We ran r²SCAN molecular dynamics on the recoil ejection of I from the surface of Si(100)-(2×1):H surface (one H per dimer atom) after substitution of I for H at 1.7 sites/nm² (single trajectory, topmost I bonded to 1 surface Si atom and given 4.348 eV of kinetic energy along the outward normal, 1.18 nm² supercell, T = 0 K) and found that its iodine height increase Δh at 20.59 fs is 0.51 Å, its iodine height increase Δh at 42.59 fs is 1.00 Å, its iodine height increase Δh at 71.19 fs is 1.53 Å, its iodine height increase Δh at 104.19 fs is 2.01 Å and its iodine height increase Δh at 150.39 fs is 2.52 Å.